Computed values

| formula | symmetry | theory | cell volume per atom [Å³ per atom] |
|---|---|---|---|
| Hf2Se6V | C2/m, no. 12 | PBE+D3(BJ) | 22.5 |